Simulation summary

Within DFT-r2SCAN, a (310)-oriented surface of Ga$_{3}$AlSb$_{4}$ (space group P$\bar{4}$3m, cubic) is found to have an E$_{surf}$ of 0.66 J/m².

The (110) surface of MgNiGe2O6 (space group C2/c) was studied in DFT-r2SCAN, where its E$_{surf}$ equals 0.99 J/m².

A (100)-oriented surface of Sr$_{3}$CaO$_{4}$ (space group Pm$\bar{3}$m, cubic) was studied in DFT-r2SCAN, where its E$_{surf}$ equals 0.62 J/m².

In experiments on Fe (Im-3m), the mean surface energy is 2 J/m². Within DFT-r2SCAN, a (310)-oriented surface of bcc Fe is found to have an E$_{surf}$ of 2.48 J/m².